1. rock-salt neodymium(II) oxide: hybrid DFT (HSE06) computed energy band gap 0.0 eV; vs experiment: band gap = 0 eV (NaCl type, metallic, no gap)
2. 3C-carborundum, +0.5% equibiaxial strain in (001): PBE+D3(BJ) computed energy band gap 1.3 eV; vs experiment: unstrained SiC (3C, F-43m): band gap = 2.3 eV (indirect)
3. Sr2HfPbO6 [P4/mmm], at 6 GPa: hybrid DFT (HSE06) computed energy band gap 3.8 eV
4. CdHf<sub>2</sub>MgO<sub>6</sub> [R3], shear strain of +1.12% between the [0001] and [11-20] directions: PBE0@PBE computed energy band gap 6.0 eV